Simulation summary

With GGA-PBEsol, we obtain for Zn5CdS6 (P3m1) an a of 3.829 Å, a unit cell dimension c of 18.93 Å, a D_calc of 4.363 g/cm^3 and an average distance from each atom to its closest neighbor of 2.330 Å.
With r²SCAN, we obtain for SnIn6Au2 (P-3m1) ((0001) in-plane biaxial strain of +2.4%) an a of 4.812 Å, a unit cell dimension c of 23.93 Å, a D_calc of 8.313 g/cm^3, an average distance from each atom to its closest neighbor of 2.886 Å, a distance from tin to the closest atom in its first coordination shell of 3.045 Å and a strain perpendicular to the (0001) plane of -1.591 %.
Calculations on ZnCdSeTe (P3m1) ((0001) in-plane biaxial strain of +0.5%) with GGA-PBEsol yield an a of 4.285 Å, a unit cell dimension c of 7.107 Å, a D_calc of 5.647 g/cm^3, an average distance from each atom to its closest neighbor of 2.593 Å, a distance from tellurium to the closest atom in its first coordination shell of 2.628 Å and a longest Te–X distance (X = first-shell neighbor) of 2.748 Å.
With GGA-PBEsol, we obtain for Na2KCl3 (Immm) an a of 4.072 Å, a lattice parameter b of 5.898 Å, a unit cell dimension c of 12.34 Å, a D_calc of 2.145 g/cm^3, an average distance from each atom to its closest neighbor of 2.814 Å and a distance from potassium to the closest atom in its first coordination shell of 2.949 Å.